Calculated properties

* diffusion of Li along the Σ11 (113)[1-10] symmetric tilt GB in fcc Rh: RPBE (remark: the same calculation in r2SCAN missed its lab check) migration barrier of the pair of substitutional Li and a vacancy on Rh sites (along [1-10]) 0.99 eV, migration barrier of the pair of substitutional Li and a vacancy on Rh sites (along [33-2]) 1.66 eV, migration barrier of the Li interstitial or interstitialcy (along [1-10]) 1.88 eV, migration barrier of the Li interstitial or interstitialcy (along [33-2]) 1.96 eV